| formula | case | theory | remark | E_seg at the most stable segregation site, relative to a substitutional site in bulk NiSi2 (negative if bound) [eV] |
|---|---|---|---|---|
| W_Ni substitutional defect at the Σ5 (310)[001] symmetric tilt GB in NiSi2 (fluorite) | 1 solute atom per 0.92 nm² | RPBE | not checked against measurements; the solute relaxes over 1 Å off that site | -0.82 |